First-principles data

rSCAN gives AgAl3 (space group P4/mmm) (remark: doubtful: it includes the strain energy of another functional's geometry) a heat of formation of 0.01 eV atom⁻¹.